The reaction N-H* + Ru(EtCp)2 → N-Ru(EtCp)* + EtCpH (Ru(EtCp)2 = bis(ethylcyclopentadienyl)ruthenium) at a full inhibitor layer of CF3COOH (bound by CF3COOH + NH2* → C2O2F3* + NH3; 3.4 per nm²) on amorphous Si3N4 surface with 4.3 NH2 nm⁻² and 4.3 NH nm⁻² (1.16 nm² cell) was studied in r²SCAN+rVV10 (remark: one patch of a glass that a learned potential made; the slab has a lower form), where its Bader charge of the reacting N atom at the transition state equals -1.65 e, its Bader charge of the reacting H atom at the transition state equals 0.36 e, its Bader charge of the reacting Ru atom at the transition state equals 0.79 e and its Bader charge of the reacting C atom at the transition state equals -0.19 e.
The reaction [C6H5N]H* + MoCl5 → [C6H5N]MoCl4* + HCl at a full inhibitor layer of aniline (bound by aniline → C6H6N* + H*; 1.4 per nm²) on amorphous SiO2 after drying, with exposed, strained Si and a free OH coverage of 1.4 per nm² (1.45 nm² cell) was studied in r²SCAN+rVV10 (remark: one patch of a glass that a learned potential made; the slab has a lower form), where its Bader charge of the reacting N atom at the transition state equals -1.56 e, its Bader charge of the reacting H atom at the transition state equals 0.42 e, its Bader charge of the reacting Mo atom at the transition state equals 2.01 e and its Bader charge of the reacting Cl atom at the transition state equals -0.55 e.
The reaction Mo(NtBu)2(NMe2)2 → Mo(NtBu)(NMe2)2* + NtBu* (Mo(NtBu)2(NMe2)2 = bis(tert-butylimido)bis(dimethylamido)molybdenum) at a full inhibitor layer of bis(dimethylamino)dimethylsilane (bound by SiMe2(NMe2)2 → SiC6H17N2* + ½ H2; 2.0 per nm²), less one molecule per cell, on bare Mo(110) (1.54 nm² cell) was studied in r²SCAN+rVV10 (remark: an unconfirmed saddle; the inhibitors move aside, over an unknown barrier), where its Bader charge of the reacting N atom at the transition state equals -1.29 e.
Within r²SCAN+rVV10, the reaction [C6H5N]H* + Hf(OiPr)4 → [C6H5N]Hf(OiPr)3* + iPrOH (Hf(OiPr)4 = tetraisopropoxohafnium) at a full inhibitor layer of aniline (bound by aniline → C6H6N* + ½ H2; 2.0 per nm²) on clean W(110) (1.48 nm² cell) is found to have a Bader charge of the reacting N atom at the transition state of -1.46 e, a Bader charge of the reacting H atom at the transition state of 0.55 e, a Bader charge of the reacting Hf atom at the transition state of 2.57 e and a Bader charge of the reacting O atom at the transition state of -1.22 e.
The reaction triazole → C2H2N3* + H* (by N-H scission, on the surface's metal atoms; triazole = 1,2,4-triazole) on bare TiN(100) (1.16 nm² cell) was studied in r²SCAN+rVV10, where its Bader charge of the reacting N atom at the transition state equals -0.83 e and its Bader charge of the reacting H atom at the transition state equals 0.04 e.
The reaction Ru(acac)2(CO)2 → Ru(acac)2(CO)* + CO (Ru(acac)2(CO)2 = bis(acetylacetonato)dicarbonylruthenium) on AlN(0001) with 75% of the surface Al atoms bearing NH2 and 25% bearing NH3 (1.00 nm² cell) was studied in r²SCAN+rVV10 (remark: the polar slab has an unscreened field), where its Bader charge of the reacting N atom at the transition state equals -1.53 e, its Bader charge of the reacting Ru atom at the transition state equals 1.38 e and its Bader charge of the reacting C atom at the transition state equals 1.19 e.